{"compound": "ordered In0.5Ga0.5I3", "space_group": "#5", "method": "LDA (VWN)", "calculated band gap [eV]": 1.05}
{"compound": "ordered Ba0.5Sr0.5ZrO3", "space_group": "#44", "method": "DFT (LDA)", "calculated band gap [eV]": 3.52}
{"compound": "BaRh3B2", "space_group": "#191", "system": "ε_biax = -2% in the (0001) plane", "method": "PBEsol+SOC", "calculated band gap [eV]": 0.00}
{"compound": "NaCaAsO4", "space_group": "#82", "method": "DFT-HSE06", "calculated band gap [eV]": 5.60}